Calculated properties

compound; symmetry; case; functional; remark; result
zinc-blende gallium antimonide; F-43m; complex formed by an antimony vacancy and a gallium vacancy (V_Sb–V_Ga), charge -2, atom: Sb with 3 Ga at 2.64 Å, 2.3 Å from the defect; r2SCAN; -; "ground-state Bader charge of Sb -0.21 e; Sb Bader charge variation ΔQ with respect to the perfect lattice 0.10 e"
amorphous SiO2 with 4.1 OH per nm²; -; intact adsorbed TiBr4, coverage 0.69 per nm²; r2SCAN on r2SCAN+rVV10 geometries; "one small patch, and a learned potential made the glass; the surface is metastable, as it has a lower form"; E_vac(with adsorbate) − E_vac(without adsorbate) -0.04 eV
gas-phase dissociation Pt(CO)3(CNMe) → Pt(CO)2(CNMe) + CO; -; CNMe: methyl isocyanide; PBE0-D3(BJ)//ωB97X-D3(BJ); not checked against measurements; bond cleavage energy at 0 K 0.73 eV
HfO2; Pca21; Al on Hf's site next to a vacancy of O, charge 0, spin 1/2, on the O site with 4 Hf at a mean 2.18 Å, about C1 symmetry, nucleus: O with 3 Hf at 2.04 to 2.15 Å, 5.09 Å from the atom with the most spin; HSE06; the electron may be partly the host's own; "smallest-magnitude principal value of the ¹⁷O hyperfine tensor -8.10 MHz; intermediate-magnitude principal value of the ¹⁷O hyperfine tensor -8.14 MHz; largest-magnitude principal value of the ¹⁷O hyperfine tensor -13.3 MHz; core spin-polarisation contribution to A_iso(¹⁷O) 1.15 MHz"
AlN (wurtzite), Zn content 8.33% and Zr content 8.33% of cation sites; -; biaxially strained (+3%) (0001) film, single Al40Zn4Zr4N48 SQS, coherent polarization reversal through the layered hexagonal phase; r2SCAN+rVV10; -; "average volume per cation in the transition-state structure 20.15 Å3; axial ratio c/a of the saddle-point configuration 1.344; calculated Eg (at the transition state) 2.25 eV"
O interstitial near the amorphous La2O3/amorphous SiO2 interface; -; a-La2O3 side, 5.3 Å from interface 1, nearest neighbors 3 La and 1 O (q = +2), 4 La (q = -2); HSE06; "one site in one model; this method missed its lab check"; isotropic 17O hyperfine parameter at the most spin-polarized atom in charge state -1 -56.7 MHz
SiH3CH3(ad) → SiH2CH3(ad) + H(ad) on Ni/Si-terminated NiSi(111) precovered with PF3 at 2.6 × 10¹⁴ cm⁻²; -; simulation cell of 1.16 nm² in the surface plane; harmonic transition-state theory on optB88-vdW//rev-vdW-DF2; "the same calculation in rev-vdW-DF2 missed its lab check on clean surfaces' barriers; the layer rearranges into a higher form than its reference, and a lower one may exist"; 300 °C reverse rate constant per site at unit coverages, log10(k/s⁻¹) -2.0
cobalt; Fm-3m; phosphorus at an interstitial site (P_i), spin-polarized (FM), other low-energy site, CN(P–Co) = 6, host Co shifted off ideal sites, 1.32 Å to the nearest ideal Co site; RPBE; not checked against measurements; E − E_min(RPBE), E_min at the site with P next to 6 Co, without ZPE 0.03 eV
amorphous In-Ga-Zn oxide (In:Ga:Zn = 4:1:1); -; "O atom (bonded to 2 In, 1 Ga and 1 Zn; 3.03 Å from the defect) at an O vacancy holding two H (charge +2; as one H on metal and a hydroxyl; the missing O was bonded to 4 In; nearest metals In at 2.1 Å, In at 2.3 Å, In at 2.5 Å, In at 2.6 Å and Ga at 3.3 Å)"; LAK on r2SCAN geometries; "such values missed their lab check; a learned potential made the glass; the sign means little, as η is near 1"; ¹⁷O C_Q -3.35 MHz
the gas-phase protolysis Ga(CH3)2F + HF → Ga(CH3)F2 + CH4; -; -; r2SCAN-D4//ωB97X-D3(BJ); the same calculation in ωB97M-V missed its lab check on activation energies; H(TS) − H(separated reactants) at 298 K on the singlet (S = 0) surface 6.6 kJ mol⁻¹
bare rutile TiO2(110); -; "etch step *OH + *OH → *O + H2O(g) (H2O forming from OH and a neighbouring OH; once the site has reacted with 2 HCl), 1.15 nm² cell"; r2SCAN+rVV10; "not checked against measurements; sensitive to the slab's thickness; the initial surface may have a lower form"; "reaction energy with the separated products as the final state 2.28 eV; reaction energy to the adsorbed products, before desorption 0.52 eV"
an extra Sn atom in organosilicate glass (SiCOH) with one methyl group to each Si; -; charge +2, Fermi level at mid-gap, mean over cells' lowest sites; DD-PBE0 on r2SCAN geometries; "not checked against measurements; the glass is a bond-switching model"; incorporation energy relative to an isolated Sn atom 0.49 eV